First-principles data

| Compound | Symmetry | Method | Remark | ΔE<sub>f</sub> [eV per atom] |
|---|---|---|---|---|
| ordered W<sub>0.25</sub>Mo<sub>0.75</sub>Te<sub>2</sub> | No. 25 | rVV10 | doubtful | -0.13 |